DFT results

NH3OF4 in P1, #1; BSE on r2SCAN; O K-edge linear dichroism 14.98 Mb; BSE core-exciton binding energy of the first O K-edge peak 7.3 eV
Y(O2)F in P-6m2; BSE on r2SCAN; O K-edge linear dichroism 18.71 Mb; BSE core-exciton binding energy of the first O K-edge peak 4.5 eV
Bi2OF4 in P21/m; BSE on r2SCAN; O K-edge linear dichroism 3.48 Mb; BSE core-exciton binding energy of the first O K-edge peak 0.9 eV
CsNaY2In(O2)F9 in Amm2; BSE on r2SCAN; O K-edge linear dichroism 18.14 Mb; BSE core-exciton binding energy of the first O K-edge peak 5.9 eV
SnO in Cmce, #64; BSE on r2SCAN; O K-edge linear dichroism 0.86 Mb; BSE core-exciton binding energy of the first O K-edge peak -0.4 eV
Hf7SiO16 in P1, #1; BSE on r2SCAN; O K-edge linear dichroism 3.18 Mb; BSE core-exciton binding energy of the first O K-edge peak 0.9 eV
NOPF6 in Cc, #9; BSE on r2SCAN; O K-edge linear dichroism 15.47 Mb; BSE core-exciton binding energy of the first O K-edge peak 7.9 eV
CsWO2F5 in C2, #5; BSE on r2SCAN; O K-edge linear dichroism 15.24 Mb; BSE core-exciton binding energy of the first O K-edge peak 4.0 eV
MgAl3NOF12 in R3m; BSE on r2SCAN; O K-edge linear dichroism 15.39 Mb; BSE core-exciton binding energy of the first O K-edge peak 8.5 eV
RuCO3 in R-3c, #167; BSE on r2SCAN; O K-edge linear dichroism 2.03 Mb; BSE core-exciton binding energy of the first O K-edge peak 0.5 eV
OF2 in Aea2, #41; BSE on r2SCAN; O K-edge linear dichroism 18.19 Mb; BSE core-exciton binding energy of the first O K-edge peak 8.6 eV
(NO)2(B2F7)(BF4) in C2; BSE on r2SCAN; O K-edge linear dichroism 9.62 Mb; BSE core-exciton binding energy of the first O K-edge peak 8.0 eV